Computed values

Q: What does DFT (r2SCAN) give for orthorhombic MnPd2O6 (space group Pnnm)?
A: The average volume per atom is 10.0 Å^3/atom.

Q: What does DFT (r2SCAN) give for orthorhombic Sr3Zn2In (space group Cmmm)?
A: The shortest Sr–Zn distance is 3.36 angstrom and the shortest Sr–In distance is 3.42 angstrom.

Q: What does DFT (r2SCAN) give for orthorhombic Mg3Rh3Ga (space group Cmmm)?
A: The elastic stiffness constant C11 is 178 GPa, the elastic stiffness constant C12 is 76.0 GPa, the elastic stiffness constant C13 is 76.4 GPa, the elastic stiffness constant C22 is 175 GPa, the elastic stiffness constant C23 is 50.3 GPa and the elastic stiffness constant C33 is 199 GPa.

Task: estimate the DFT (r2SCAN) result for orthorhombic Pt5Al (space group Cmmm).
Answer: 5d-projected electron count per Pt site in the occupied bands 9.0, centroid of the occupied Pt 5d PDOS (EF = 0) -3.59 eV, 3p-projected electron count per Al site in the occupied bands 2.1 and centroid of the occupied Al 3p PDOS (EF = 0) -5.15 eV

Q: What does DFT (r2SCAN) give for hexagonal DyCuIn (space group P-62m)?
A: The CIELAB lightness L* is 77, the CIE a* is -1, the colour coordinate b* is 3 and the C* value in CIELAB color space is 4.

Q: What does r2SCAN+rVV10 give for monoclinic TaNi2Te3 (space group P21/m)?
A: The rigidity modulus is 19.9 GPa, the Young's modulus (Y) is 50.7 GPa, the Poisson's ratio ν is 0.27, the mass per unit volume is 8.28 g/cc, the modulus of hydrostatic compression is 30.8 GPa and the universal anisotropy index A^U is 2.8.

Task: estimate the DFT (r2SCAN) result for V11Pt (space group Immm).
Answer: reflection dip wavelength λ_dip 430 nm and reflectivity at the bottom of the spectral dip 53 %

Q: What does DFT (r2SCAN) give for orthorhombic VCr2Ir3 (space group Cmmm)?
A: The unscreened free-electron (Drude) plasma energy is 4.86 eV, the smallest eigenvalue of the unscreened plasma frequency tensor is 3.94 eV, the solar absorptance of an opaque sample is 36 %, the visible light transmittance of a 10 nm film is 9 %, the bandwidth of hyperbolic dispersion is 0.00 eV and the absorptive part ε2 of the interband dielectric function averaged from 800 to 2500 nm is 45.

Q: What does DFT (r2SCAN) give for tetragonal AcOBr (space group P4/nmm)?
A: The hole effective mass in the ab plane is 1.4 mₑ and the c-axis hole effective mass is 1.7 mₑ.

Task: estimate the DFT (r2SCAN) result for monoclinic Mg2Ag3Al2 (space group C2/m).
Answer: elastic stiffness constant C46 10.8 GPa

Q: What does DFT (r2SCAN) give for monoclinic LiVO2F2 (space group P21/c)?
A: The 3d-projected electron count per V site in the occupied bands is 2.8, the occupied V 3d band center relative to the valence band maximum is -3.32 eV, the 2p-projected electron count per O site in the occupied bands is 4.7, the occupied O 2p band center relative to the valence band maximum is -2.12 eV, the 2p-projected electron count per F site in the occupied bands is 5.6 and the occupied F 2p band center relative to the valence band maximum is -2.76 eV.

Q: What does DFT (r2SCAN) give for orthorhombic ScHfGaGe3 (space group Amm2)?
A: The ρλ product along the least favorable axis is 19.9 ×10⁻¹⁶ Ω m².

Q: What does r2SCAN+rVV10 give for rhombohedral Li2SrCaCl6 (space group R3)?
A: The mean Li Bader volume is 3.7 Å^3, the mean Sr Bader volume is 19.1 Å^3, the mean Ca Bader volume is 13.5 Å^3 and the mean Cl Bader volume is 32.5 Å^3.

Task: estimate the DFT (r2SCAN) result for orthorhombic NdCoGe2 (space group Cmcm).
Answer: 5d-projected electron count per Nd site in the occupied bands 2.3, centroid of the occupied Nd 5d PDOS (EF = 0) -2.64 eV, 3d-projected electron count per Co site in the occupied bands 8.0, centroid of the occupied Co 3d PDOS (EF = 0) -1.59 eV, 4s-projected electron count per Ge site in the occupied bands 1.4 and centroid of the occupied Ge 4s PDOS (EF = 0) -8.91 eV

Task: estimate the DFT (r2SCAN) result for orthorhombic Mn3Co (space group Cmcm).
Answer: net magnetic moment μ 1.12 Bohr magnetons per atom

Task: estimate the DFT (r2SCAN) result for orthorhombic Sc4O (space group Cmce).
Answer: 3d-projected electron count per Sc site in the occupied bands 1.8, centroid of the occupied Sc 3d PDOS (EF = 0) -1.20 eV, 2p-projected electron count per O site in the occupied bands 5.0 and centroid of the occupied O 2p PDOS (EF = 0) -6.57 eV

Q: What does DFT (r2SCAN) give for orthorhombic AgCuIn2Sn2S8 (space group Imm2)?
A: The rigidity modulus is 28.2 GPa, the Young's modulus (Y) is 75.0 GPa, the Poisson's ratio ν is 0.33, the mass per unit volume is 4.88 g/cc, the modulus of hydrostatic compression is 73.5 GPa and the universal anisotropy index A^U is 1.0.

Task: estimate the DFT (r2SCAN) result for hexagonal LaCoP (space group P63/mmc).
Answer: plasma energy ħω_p 3.00 eV, √⟨v_F²⟩ 3.21 ×10⁵ m/s, figure of merit ρ0λ 19.7 ×10⁻¹⁶ Ω m², ωp,min 1.43 eV, Drude plasma energy (maximum over directions) 3.53 eV and ρ0λ along the best axis 14.3 ×10⁻¹⁶ Ω m²

Task: estimate the DFT (r2SCAN) result for tetragonal La2Pd5Cu2Ag (space group P4/mbm).
Answer: CIELAB lightness L* 79, CIE a* -1, colour coordinate b* 6 and C* value in CIELAB color space 6

Q: What does r2SCAN+rVV10 shifted to the HSE06 gap give for rhombohedral CoGeTe3 (space group R-3)?
A: The refractive index in the long-wavelength limit is 3.99, the high-frequency dielectric constant is 15.9, the refractive index at 589 nm is 4.66, the optical birefringence (λ → ∞) is 0.808, the Δn at 589 nm is 1.333 and the direct optical absorption onset E_onset at 1 μm⁻¹ is 1.27 eV.

Q: What does r2SCAN+rVV10 give for Fr4RbP4 (space group Cm)?
A: The E_form is -0.49 eV per atom.

Q: What does DFT (r2SCAN) give for trigonal TiPd2Zn2In (space group P-3m1)?
A: The main component Vzz of the EFG tensor at Ti is -3.47 ×10²¹ V/m², the electric field gradient asymmetry η at the titanium nucleus is 0.03, the magnitude of the Ti quadrupole coupling constant is 20.7 MHz, the highest-frequency Ti NQR line is 4.44 MHz, the main component Vzz of the EFG tensor at Pd is 4.84 ×10²¹ V/m² and the electric field gradient asymmetry η at the palladium nucleus is 0.02.

Task: estimate the DFT (r2SCAN) result for Nb5Mn3 (space group P4/mmm).
Answer: 450 nm reflectance 64 %, 550 nm reflectance 64 %, 633 nm reflectance 64 % and 650 nm reflectance 64 %

Task: estimate the r2SCAN+U result for triclinic RbWF6 (space group P-1).
Answer: shortest W–F distance 1.89 angstrom and shortest Rb–F distance 2.94 angstrom